1. Sc2Zr (space group C2/m, no. 12): r2SCAN G-modulus 42 GPa, elastic modulus (E) 103 GPa
2. Ga4TeSe3 (space group P63mc): r²SCAN+rVV10 ρ 5.15 g/cm^3, formation energy with respect to competing phases 25 meV/atom, cohesive energy Ec 3.43 eV atom⁻¹